DFT results

Calculations on Sc2PtSn (space group Fm-3m) with r2SCAN+rVV10 yield a modulus of elasticity in shear of 22 GPa and an elastic modulus (E) of 61 GPa.
Calculations on Cr3Si4 (space group I4/mmm) with r2SCAN meta-GGA yield a modulus of elasticity in shear of 168 GPa and an elastic modulus (E) of 402 GPa.
With r2SCAN meta-GGA, we obtain for Ac3Rh2 (space group R-3) a modulus of elasticity in shear of 16 GPa and an elastic modulus (E) of 44 GPa.
With r2SCAN+rVV10, we obtain for triclinic Rb2MoAs2O9 (space group P-1) a modulus of elasticity in shear of 19 GPa and an elastic modulus (E) of 48 GPa.
Calculations on orthorhombic CsPtGe (space group Cmce) with r2SCAN meta-GGA yield a modulus of elasticity in shear of 15 GPa and an elastic modulus (E) of 40 GPa.
Calculations on Bi6VO12 (space group R-3) with r2SCAN+rVV10 yield a modulus of elasticity in shear of 21 GPa and an elastic modulus (E) of 59 GPa.
Calculations on triclinic Sr24FeIr7O48 (space group P-1) with r2SCAN meta-GGA yield a modulus of elasticity in shear of 47 GPa and an elastic modulus (E) of 123 GPa.
With r2SCAN meta-GGA, we obtain for cubic Y3TlN (space group Pm-3m) a modulus of elasticity in shear of 68 GPa and an elastic modulus (E) of 164 GPa.